Simulation summary

Nd6Zn5 [#139] by r2SCAN (remark: 4f moments left out; the magnetic order is undecided) -> largest atomic moment 0.13 μB, magnetisation 0.03 T, size of the spin polarisation at Fermi level 3 %, lead of parallel spins over the best other order 2 meV per magnetic atom
LaAuTl2 [#139] by linear response in PBEsol -> electron-phonon coupling λ 0.81
Th3In2C(010) surface [#65] by r2SCAN -> surface energy 0.9 J/m2
Sr2SnBi2 [#71] by r²SCAN+rVV10 -> shear modulus 22 GPa, Young's modulus 57 GPa